[hybrid DFT (HSE06)] rhombohedral MgCr4S8 (R3m): calculated single-spin-channel band gap = 2.40 eV
[hybrid DFT (HSE06)] rhombohedral Na3In3SnO8 (R-3m): calculated E_g = 3.80 eV